Calculated properties

At the SevenNet-l3i5 (machine-learned potential) level, CoFe7 (P-6m2, hexagonal) (remark: without LO-TO splitting) shows a top zone-centre optical mode of 392 1/cm.

According to PBEsol, In4PdY5 (P4/mmm, tetragonal) (remark: without LO-TO splitting) has a top zone-centre optical mode of 170 1/cm.

At the PBEsol level, CaIr2RhAl4 (R-3m) (remark: without LO-TO splitting) shows a top zone-centre optical mode of 353 1/cm.

At the LDA level, Ti2N2O (Cmc2_1, orthorhombic) (remark: without LO-TO splitting) shows a top zone-centre optical mode of 900 1/cm.

According to SevenNet-l3i5 (machine-learned potential), AlRh2Mg2 (P4/mbm, tetragonal) (remark: without LO-TO splitting) has a top zone-centre optical mode of 338 1/cm.

According to MACE-MPA-0 (machine-learned potential), NiTi2P (P2_1/m, monoclinic) (remark: without LO-TO splitting) has a top zone-centre optical mode of 334 1/cm.

At the PET-OMat-S (machine-learned potential) level, Al5Ga4Zn (P2/m, monoclinic) (remark: without LO-TO splitting) shows a top zone-centre optical mode of 216 1/cm.

At the SevenNet-0 (machine-learned potential) level, MnMgRbCl6 (C2, monoclinic) (remark: doubtful; without LO-TO splitting) shows a top zone-centre optical mode of 280 1/cm.

According to PBEsol, Y4CTe2 (C2/m, monoclinic) (remark: without LO-TO splitting) has a top zone-centre optical mode of 427 1/cm.

According to PET-MAD-S 1.6 (machine-learned potential), Zn5SeTe4 (I-4m2) (remark: without LO-TO splitting) has a top zone-centre optical mode of 211 1/cm.

According to PBEsol, ordered Cs0.6Rb0.4I (C2/m, monoclinic) (remark: without LO-TO splitting) has a top zone-centre optical mode of 74 1/cm.

According to PET-OMAD-S (machine-learned potential), ZrCuP2 (P4/nmm, tetragonal) (remark: without LO-TO splitting) has a top zone-centre optical mode of 333 1/cm.

At the PET-OMat-S (machine-learned potential) level, V2Ti3N4 (C2/m, monoclinic) (remark: without LO-TO splitting) shows a top zone-centre optical mode of 660 1/cm.

According to MACE-MPA-0 (machine-learned potential), Au4PtY5 (P4/mmm, tetragonal) (remark: without LO-TO splitting) has a top zone-centre optical mode of 154 1/cm.

According to rVV10, ZrS2Br2 (C2/m, monoclinic) (remark: without LO-TO splitting) has a top zone-centre optical mode of 516 1/cm.

At the PBEsol level, MnFePtNi3 (P4mm) (remark: without LO-TO splitting) shows a top zone-centre optical mode of 282 1/cm.

At the MACE-MPA-0 (machine-learned potential) level, RuBiSb (P21/c) (remark: without LO-TO splitting) shows a top zone-centre optical mode of 203 1/cm.

According to r2SCAN, InNi2Co2Sb (P-6m2, hexagonal) (remark: not the ground state; doubtful; without LO-TO splitting) has a top zone-centre optical mode of 247 1/cm.

According to SevenNet-l3i5 (machine-learned potential), BiCuCa (P4/nmm, tetragonal) (remark: without LO-TO splitting) has a top zone-centre optical mode of 158 1/cm.

According to PBEsol, ZnCaO2 (Pnma, orthorhombic) (remark: without LO-TO splitting) has a top zone-centre optical mode of 611 1/cm.

According to PET-OMAD-S (machine-learned potential), BeRbCl3 (Cmc2_1, orthorhombic) (remark: without LO-TO splitting) has a top zone-centre optical mode of 618 1/cm.

At the EAM (force field) level, CoNiCu2 (R-3m) (remark: without LO-TO splitting) shows a top zone-centre optical mode of 303 1/cm.

At the PBEsol level, ZrLaSi (P4/nmm, tetragonal) (remark: without LO-TO splitting) shows a top zone-centre optical mode of 270 1/cm.

According to r2SCAN+D3(BJ), GaAuBrI3 (P1, triclinic) (remark: without LO-TO splitting) has a top zone-centre optical mode of 271 1/cm.